With PBEsol+DMFT, we obtain for Co$_2$Ir (space group C2/m) a long-time d-shell moment in the paramagnet (maximum over sites) of 0.759 μB, a highest instantaneous on-site magnetic moment of the d electrons of 1.640 μB and a quasiparticle mass enhancement of 2.063.

With HSE, we obtain for the (100) surface of BaSnNb2O8 (space group C2/m) (9.0 Å film) a specific surface energy of 1.7 J m⁻².

Calculations on Sb substituting for S in 1T-PtS2 (space group P-3m1) (8.33% Sb) with r2SCAN+rVV10 yield a calculated occupied-unoccupied gap of 0.000 eV.

Calculations on Sn$_2$Pt$_4$YCa (space group P$\bar{6}$m2) with r2SCAN+SOC yield an average DOS within approximately ±0.2 eV of the Fermi level of 0.489 states/eV per atom.

Calculations on a (11$\bar{2}$0)-oriented surface of CoRu$_2$Mo (space group P$\bar{6}$m2) (d$_{slab}$ = 6.7 Å) with PET-OMat-S (machine-learned potential) yield a specific surface energy of 2.6 J m⁻².

With optB88-vdW, we obtain for Cr substituting for Al in CuAlTe2 (space group I-42d) (1 in 8) a net μ$_{spin}$ per cell of 3 μB and a largest on-site spin moment of 3.723 μB.

Calculations on a tungsten-for-molybdenum substitution (W$_\text{Mo}$) in Al$_3$Mo$_2$V$_2$ (space group R$\bar{3}$m) (1 in every 8 substituted) with r2SCAN+D3(BJ)+SOC yield a ΔE$_{sub}$ of 0.3 eV.

Calculations on Ga$_3$Co$_2$Ti$_3$ (space group P$\bar{6}$2m) with GGA-PBEsol yield an average DOS within approximately ±0.2 eV of the Fermi level of 0.514 states/eV per atom, a G$_{VRH}$ of 80.00 GPa, an aggregate Young's modulus Y (VRH) of 204.3 GPa, an elastic stiffness c11 of 260.3 GPa, an elastic stiffness c12 of 107.9 GPa and an elastic stiffness c13 of 106.6 GPa.

Calculations on Pt4SSe7 (space group P3m1) with rVV10 yield an average DOS within approximately ±0.4 eV of the Fermi level of 0.272 states/eV per atom.

With optB86b-vdW, we obtain for a (001)-oriented surface of Cr$_2$V$_3$ (space group I4/mmm) (d$_{slab}$ = 7.3 Å) (remark: doubtful: it includes the strain energy of another functional's geometry) a specific surface energy of 2.9 J m⁻².

With r2SCAN+rVV10, we obtain for a (110)-oriented surface of NiPtSb$_4$ (space group P2/m) (d$_{slab}$ = 6.3 Å) an electron affinity (EA) of 4.6 eV.

Calculations on a (010)-oriented surface of RbCl$_2$F (space group Cm) (d$_{slab}$ = 9.2 Å) with HSE yield an electron affinity (EA) of 2.9 eV.

Calculations on a neutral H interstitial in Fr3Cu3As2 (space group R-3m) (32-atom cell) with HLE16 yield a calculated largest gap near E$_F$ of 0.902 eV and a calculated occupied-unoccupied gap of 0.000 eV.

Calculations on Sn$_3$InAu$_6$ (space group Cmc2$_1$) with GGA-PBEsol yield a lattice parameter a of 9.584 Å, a unit-cell edge length b of 10.13 Å, a lattice parameter c of 8.487 Å, a crystallographic density D$_x$ of 13.32 g cm⁻³, an avg. NN distance r$_{NN}$ of 2.776 Å and a min. internuclear distance of 2.734 Å.

Calculations on a two-dimensional structure of GaBNP (space group C2/m) (5 monolayers) with HISS+SOC yield a VBM depth below vacuum of 6.2 eV.

With r²SCAN, we obtain for Ta substituting for Ti in Ti2VMo2 (space group R-3m) (1 in 14) a ΔE$_{sub}$ of 0.0 eV.

Calculations on a tellurium-for-phosphorus substitution (Te$_\text{P}$) (site 3 of 8) in Ga$_7$InP$_8$ (space group R3m) (1 in every 24 substituted) with optB88-vdW (remark: doubtful: it includes the strain energy of another functional's geometry) yield a ΔE$_{sub}$ of 1.5 eV.

Calculations on a chromium-for-germanium substitution (Cr$_\text{Ge}$) in chalcopyrite zinc germanium arsenide (1 in every 8 substituted) with HSE yield a calculated largest gap near E$_F$ of 0.474 eV, a calculated occupied-unoccupied gap of 0.474 eV, a net μ$_{spin}$ per cell of 2 μB and a largest on-site spin moment of 2.948 μB. Experimentally, undoped ZnGeAs2 (chalcopyrite, I-42d) has a band gap of 1.16 eV.

Calculations on a neutral indium antisite on the arsenic site (In$_\text{As}$) (site 3 of 3) in In$_6$P$_2$As$_3$Sb (space group C2) (36-atom simulation cell) with DFT-LDA yield a calculated occupied-unoccupied gap of 0.000 eV.

Calculations on Cs3Rb2AuSb2 (space group R-3m) with r²SCAN yield a V/N of 43 A^3/atom.

Calculations on Pt$_8$W$_3$Mo (space group Immm) with PET-OMat-S (machine-learned potential) yield a transverse elastic wave velocity in the polycrystal of 2.020 km/s and an elastic Debye temperature θ$_D$ of 271.3 K.

Calculations on a (100)-oriented surface of magnesium sesquicarbide (Mg$_2$C$_3$) (space group Pnnm) (d$_{slab}$ = 7.9 Å) with HSE06+BSE yield a binding energy of the lowest Q = 0 exciton of 0.933 eV and a spectral position of the lowest-energy bright exciton of 0.748 eV.

Calculations on a tungsten-for-zirconium substitution (W$_\text{Zr}$) (site 1 of 2) in NbZr$_2$Hf$_2$N$_5$ (space group C2) (1 in every 6 substituted) with GGA-PBEsol yield a ΔE$_{sub}$ of 3.6 eV.

Calculations on a (001)-oriented surface of ULiN$_2$ (space group I4$_1$/amd) (d$_{slab}$ = 8.3 Å) with HSE (remark: doubtful: it includes the strain energy of another functional's geometry) yield a specific surface energy of 0.9 J m⁻².